Calculations on Ta on Mo's site in free-standing monolayer MoSSe (Janus 2H) with dielectric-dependent range-separated hybrid r²SCAN (remark: such values missed their lab check) yield a transition level above valence band (+1/0) of 0.14 eV, a transition level below conduction band (+1/0) of 2.45 eV, a transition level relative to the vacuum level (+1/0) of -6.19 eV, a transition level above valence band (0/-1) of 0.94 eV, a transition level below conduction band (0/-1) of 1.65 eV and a transition level relative to the vacuum level (0/-1) of -5.39 eV.
Calculations on an interstitial Co atom (Co_i) in rocksalt magnesia with G₀W₀@r²SCAN + r²SCAN relaxation energies (remark: a lower state may be missing; less sure for a partly filled d or f shell; the host's gap may be too narrow; not converged with the cell's size; not checked against measurements) yield a transition level above valence band (0/-1) of 7.29 eV.
Calculations on Se on N's site in β-Si3N4 (space group P63/m) (on the N site with 3 Si neighbours at a mean 1.74 Å, net spin 1 μB at charge -2 and 0 μB at charge -3) with HSE06 (remark: it has rearranged away from the named sites; one charge is never the lowest (negative U)) yield a transition level above valence band (-2/-3) of 4.42 eV and a transition level below conduction band (-2/-3) of 1.34 eV.
With HSE06, we obtain for nitrogen substituting for oxygen in amorphous gallium zinc oxide with Ga:Zn = 1:2 (at an O site originally bonded to Ga at 1.82 Å, Zn at 1.92 Å, Zn at 1.99 Å) (remark: a learned potential made the glass; not checked against measurements, and a related check on crystals missed; one site in one model) a transition level above valence band (+1/-1) of 1.41 eV.
Calculations on Mn_Zr point defect in suspended monolayer 1T-ZrS2 with r²SCAN+rVV10 (remark: such values missed their lab check) yield a transition level above valence band (0/-1) of 1.05 eV, a transition level below conduction band (0/-1) of 0.48 eV, a transition level relative to the vacuum level (0/-1) of -5.75 eV, a transition level above valence band (-1/-2) of 1.61 eV, a transition level below conduction band (-1/-2) of -0.07 eV and a transition level relative to the vacuum level (-1/-2) of -5.19 eV.
Calculations on Mg on Mo's site in 3R-MoS2 (space group R3m) with DD-RSH-CAM (remark: a charge may not be stable; a lower state may be missing) yield a transition level above valence band (-2/-3) of 1.34 eV and a transition level below conduction band (-2/-3) of 0.04 eV.
Calculations on intralayer Se interstitial in free-standing monolayer 2H-MoSe2 with rev-vdW-DF2 (remark: the same atoms are lower as another defect; its spin or shape changed in this method; such values missed their lab check) yield a transition level above valence band (0/-1) of 1.58 eV, a transition level below conduction band (0/-1) of -0.08 eV and a transition level relative to the vacuum level (0/-1) of -3.96 eV.
With HSE06, we obtain for Sr incorporated on the Sn sublattice (SrSn) in ordered inverse spinel dizinc stannate (space group P4_122) (remark: a charge may not be stable; the host's gap may be too narrow) a transition level above valence band (0/-1) of 1.32 eV, a transition level below conduction band (0/-1) of 2.01 eV, a transition level above valence band (-1/-2) of 1.40 eV and a transition level below conduction band (-1/-2) of 1.93 eV.
With r2SCAN, we obtain for a substitutional Nb atom (NbSi) in c-elemental silicon (net spin 1 μB at charge 0 and 2 μB at charge -1) (remark: this method missed its lab check) a transition level above valence band (0/-1) of 0.38 eV and a transition level below conduction band (0/-1) of 0.39 eV. In experiments on Si (Fd-3m), the defect level below the conduction band is 0.28 eV (for Nb, acceptor, Nb implanted, junction space-charge techniques).
Calculations on Zr incorporated on the In sublattice (ZrIn) in IGZO (ZnInGaO4) (space group R3m) with r²SCAN with HSE06 band edges + a hydrogenic model with r²SCAN's band mass (remark: less sure for a partly filled d or f shell; the host's gap may be too narrow; this method missed its lab check) yield a transition level above valence band (+1/0) of 3.00 eV and a transition level below conduction band (+1/0) of 0.03 eV.
Calculations on Sr incorporated on the Ga sublattice (SrGa) in wurtzite gallium(III) nitride (space group P6_3mc) (net spin 1 μB at charge 0 and 0 μB at charge -1) with r2SCAN (remark: this method missed its lab check) yield a transition level above valence band (0/-1) of 0.36 eV and a transition level below conduction band (0/-1) of 2.00 eV.
Calculations on an Al-on-As antisite defect (AlAs) in zincblende aluminium arsenide (in its lowest form at each charge) with r2SCAN (remark: not checked against measurements) yield a transition level above valence band (0/-1) of 0.98 eV, a pressure coefficient of the transition level's height above the valence band (0/-1) of 7 meV/GPa and a pressure coefficient of the transition level's depth below the conduction band (0/-1) of -26 meV/GPa.
With G₀W₀@r²SCAN + r²SCAN relaxation energies, we obtain for interstitial N in C (space group Fd-3m) (remark: a lower state may be missing; the host's gap may be too narrow; not converged with the cell's size; not checked against measurements) a transition level above valence band (+1/0) of 0.99 eV and a transition level above valence band (0/-1) of 4.35 eV.
Calculations on Sb adatom defect on a suspended 1T-SnS2 monolayer with r²SCAN+rVV10+SOC (remark: a carrier spreads over the cell; such values missed their lab check) yield a transition level above valence band (0/-1) of 2.16 eV, a transition level below conduction band (0/-1) of -0.20 eV and a transition level relative to the vacuum level (0/-1) of -4.95 eV.
With DD-RSH-CAM, we obtain for F incorporated on the N sublattice (FN) in silicon carbodiimide nitride (Si2CN4) (space group Aea2) (on the 8b site with 1 C neighbours at a mean 1.21 Å) (remark: the carriers may be the host's own; a charge may not be stable) a transition level above valence band (+2/0) of 0.58 eV and a transition level below conduction band (+2/0) of 6.89 eV.
With r2SCAN, we obtain for an interstitial Ag atom (Ag_i) in alpha-quartz silicon dioxide (net spin 0 μB at charge +1 and 1 μB at charge 0) (remark: one charge is never the lowest (negative U); this method missed its lab check) a transition level above valence band (+1/0) of 5.18 eV and a transition level below conduction band (+1/0) of 1.43 eV.
Calculations on Si incorporated on the Y sublattice (SiY) in cubic yttrium(III) oxide (on the 24d site with 6 O neighbours at a mean 2.28 Å) with DD-RSH-CAM (remark: the host's gap may be too wide; this method missed its lab check) yield a transition level above valence band (+1/0) of 5.99 eV and a transition level below conduction band (+1/0) of 1.09 eV.
Calculations on Ni incorporated on the Sn sublattice (NiSn) in rutile stannic oxide (space group P4_2/mnm) with HSE06 (remark: less sure for a partly filled d or f shell; the host's gap may be too narrow; this method missed its lab check) yield a transition level above valence band (0/-1) of 1.26 eV, a transition level below conduction band (0/-1) of 1.60 eV, a transition level above valence band (-1/-2) of 2.00 eV and a transition level below conduction band (-1/-2) of 0.86 eV.
With G₀W₀@r²SCAN + r²SCAN+rVV10 relaxation energies, we obtain for C incorporated on the As sublattice (CAs) in arsenic(III) selenide (As2Se3) (space group C2/m) (on the 4i site with 3 Se neighbours at a mean 2.47 Å) (remark: not converged with the cell's size; not checked against measurements) a transition level above valence band (+1/-1) of 0.75 eV.
Calculations on C incorporated on the Al sublattice (CAl) in ordered Sc0.125Al0.875N (space group Cm) (an ordered alloy, on the 2a site with 4 N neighbours at a mean 1.91 Å) with r²SCAN with HSE06 band edges (remark: a charge may not be stable; an unsure finite-size correction; the host's gap may be too narrow; this method missed its lab check) yield a transition level above valence band (-2/-3) of 5.27 eV and a transition level below conduction band (-2/-3) of 0.08 eV.
With DD-RSH-CAM, we obtain for C on Hf's site in HfZrO4 (space group P21) (an ordered alloy) (remark: a charge may not be stable; the carriers may be the host's own) a transition level above valence band (+4/+3) of 1.28 eV, a transition level below conduction band (+4/+3) of 5.46 eV, a transition level above valence band (+3/+2) of 1.49 eV, a transition level below conduction band (+3/+2) of 5.25 eV, a transition level above valence band (+2/+1) of 1.63 eV and a transition level below conduction band (+2/+1) of 5.11 eV.
With DD-r²SCAN, we obtain for F on O's site next to interstitial F in monoclinic ZrO2 (space group P21/c) (in its lowest form at each charge) (remark: not checked against measurements) a transition level above valence band (0/-1) of 5.58 eV, a pressure coefficient of the transition level's height above the valence band (0/-1) of 17 meV/GPa and a pressure coefficient of the transition level's depth below the conduction band (0/-1) of -15 meV/GPa.
With DD-RSH-CAM, we obtain for C incorporated on the O sublattice (CO) in cubic dysprosium(III) oxide (remark: the host's gap may be too wide; 4f levels left out) a transition level above valence band (+2/0) of 4.03 eV, a transition level below conduction band (+2/0) of 2.71 eV, a transition level above valence band (0/-1) of 4.42 eV, a transition level below conduction band (0/-1) of 2.32 eV, a transition level above valence band (-1/-2) of 5.14 eV and a transition level below conduction band (-1/-2) of 1.60 eV.
With r²SCAN with HSE06 band edges, we obtain for Zr incorporated on the Y sublattice (ZrY) in YAG (yttrium aluminum garnet) (space group Ia-3d) (remark: less sure for a partly filled d or f shell; the host's gap may be too narrow; this method missed its lab check) a transition level above valence band (+1/0) of 4.97 eV and a transition level below conduction band (+1/0) of 1.28 eV.